First-principles data

formula & symmetry & functional & ΔE_mix vs. Fm-3m MgO and Fm-3m CuO [meV/atom] \\
\hline
MgCuO2 & P4/mmm, No. 123 & RPA@r²SCAN & -1.364 \\